DFT results

Task: estimate the mBEEF result for the (100) surface of MgPbS2 (C2/m) (5.6 Å film) (remark: doubtful: it includes the strain energy of another functional's geometry).
Answer: surface energy σ 0.11 J/m2

Q: What does r²SCAN give for a neutral Zr-on-Al antisite (site 1 of 4) in YZr3Al8 (P3m1) (36-atom cell, from the pure elements)?
A: The E_form is 1.15 eV.

Q: What does HISS give for the (100) surface of Y2RhSn (P21/m) (5.8 Å film)?
A: The calculated electronic band gap is 0.00 eV.

Task: estimate the SevenNet-l3i5 (machine-learned potential) result for V_Cs[0] in trigonal CsAgZrF6 (P312) (54-atom simulation cell, with respect to the elemental phases).
Answer: E_form 4.39 eV